Compound  Case  Functional  Remark  Result
bare Al(111)  surface Al atom (bonded to 3 Al, and to C and Zn of the adsorbate; 1.7 Å above the adsorbate-free surface's top heavy atom) beside the adsorbed product of the step ZnEt* → Zn* + Et* (earlier: ZnEt2 dissociates at its bond to Et), coverage 0.91 per nm²  RPBE ΔSCF on r2SCAN+rVV10 geometries  its lab check passed, but had no case like this; the product may have lower forms  Al 2p3/2 core-level binding energy relative to EF (calibrated against one experimental peak) 72.38 eV; EB(Al 2p3/2) − EB(substrate Al 2p3/2) -0.27 eV
AlN(0001) with 0.75 F per top-layer Al atom  surface Al atom (bonded to 3 N; 2.1 Å below the adsorbate-free surface's top heavy atom) beside intact adsorbed AlMe3, at a coverage of 1.00/nm²  r2SCAN ΔSCF on r2SCAN+rVV10 geometries  its lab check passed, but had no case like this; the slab has an unscreened polarization field; the slab's own field lowers the top's lines by roughly 0.55 eV against the substrate's; its calibration, in a metal, may not carry over; a bond of the surface opens  binding energy Eb of the aluminum 2p3/2 level with respect to the vacuum level of the surface without adsorbates (calibrated to one measured line) 80.79 eV
amorphous Al₂O₃ bearing 7.2 OH groups per square nanometer  surface Al atom (bonded to 4 O, and to N of the adsorbate; 1.7 Å below the adsorbate-free surface's top heavy atom) beside intact adsorbed Mo(NtBu)2(NMe2)2, at a coverage of 0.45/nm²  PBEsol ΔSCF on r2SCAN+rVV10 geometries  its lab check passed, but had no case like this; one small patch, and a learned potential made the glass; the surface is metastable, as it has a lower form; its calibration, in a metal, may not carry over; at best metastable, as a reacted form is lower; a bond of the surface opens  binding energy Eb of the aluminum 2p3/2 level with respect to the vacuum level of the surface without adsorbates (calibrated to one measured line) 79.28 eV
bare (0001) face of beta-Si₃N₄  Al atom (bonded to O and 2 C, and to N of the surface) of intact adsorbed AlMe2(OiPr), at a coverage of 0.67/nm²  PBEsol ΔSCF on r2SCAN+rVV10 geometries  its lab check passed, but had no case like this; the surface is metastable, as it has a lower form; its calibration, in a metal, may not carry over; at best metastable, as a reacted form is lower  binding energy Eb of the aluminum 2p3/2 level with respect to the vacuum level of the surface without adsorbates (calibrated to one measured line) 80.68 eV